* Li3Ni2Al3O8 (space group C2/m): r2SCAN+U rigidity modulus 119 GPa, E 292 GPa
* LiMg3Ir2GaGe (space group P-3m1): r2SCAN+rVV10 rigidity modulus 40 GPa, E 106 GPa
* Sr4Ca6(O2)(PO4)6 (space group P-1): r²SCAN rigidity modulus 42 GPa, E 109 GPa
* Ga31ZrO48 (space group Cm): r²SCAN rigidity modulus 77 GPa, E 202 GPa